First-principles data

According to DFT-PBEsol, La2ZnSn in Pmm2 (remark: doubtful: two programs disagree under PBEsol) has a volume per atom of 28 Å3/atom. According to DFT-HSE06, AlSnTe3 in P-31m (-1% biaxial strain in the (0001) plane) has a calculated energy band gap of 1.2 eV.